[DFT (PBEsol)] cubic perovskite YAlO₃: conduction-band effective mass = 0.45 m0
[LAK] GeSb2S4 in R3m, +1% uniaxial strain along [0001]: conduction-band effective mass = 0.28 m0